Br$_2$Cl$_2$CrRb$_2$ [I4/mmm], ferromagnetic (101) planes stacked antiferromagnetically / HSEsol / largest atomic spin magnetic moment 3.668 μ_B
InKPo [P2$_1$/m] / PBEsol / bulk modulus B$_0$ 18 GPa